DFT results

According to SG4, a substitutional antimony impurity at the phosphorus site (Sb_P) (site 4 of 8) in rhombohedral In₃GaP₄ [R3m] (site fraction 1/24) (remark: doubtful: it includes the strain energy of another functional's geometry) has a substitution energy of 0.76 eV.

At the rVV10 level, a substitutional tellurium impurity at the astatine site (Te_At) in monoclinic PbAt₂ [C2/m] (site fraction 1/24) shows a substitution energy of 1.49 eV.

At the r2SCAN level, a substitutional lanthanum impurity at the zirconium site (La_Zr) in orthorhombic ZrNbO₄F [P222₁] (site fraction 1/4) shows a substitution energy of 2.54 eV.

At the WC level, a substitutional cadmium impurity at the zinc site (Cd_Zn) in monoclinic RbZnInAs₂ [C2/m] (site fraction 1/6) (remark: doubtful: it includes the strain energy of another functional's geometry) shows a substitution energy of 0.19 eV.